{"compound": "Sn₃SiSeO₇", "space_group": "C2, no. 5", "method": "SCAN+rVV10", "remark": "doubtful: it includes the strain energy of another functional's geometry", "energy of mixing from Sn3SiO8 and Sn3SiSe8 in the C222 structure [meV/atom]": 175.9}